First-principles data

| compound | case | theory | remark | ΔE_B(O 1s, initial state) with respect to the pristine-film O average [eV] | ΔE_B(O 1s, initial state) with respect to the same site in the defect-free cell [eV] |
|---|---|---|---|---|---|
| amorphous phase of InGaZnO₄ (3 K/ps quench) | O atom (bonded to 3 In and 1 Zn; 3.05 Å from the defect) at an O vacancy (charge 0; the missing O was bonded to 1 In, 1 Ga and 2 Zn; nearest metals Ga at 1.5 Å, Zn at 1.5 Å, In at 2.2 Å, Zn at 2.5 Å and Zn at 3.6 Å) | r²SCAN | not checked against measurements; a learned potential made the glass; with the core hole its sign may differ | 0.16 | -0.12 |